Computed values

1. single Au adatom at a close-packed step of Ni(100): RPBE energy at the step's foot relative to the terrace -0.206 eV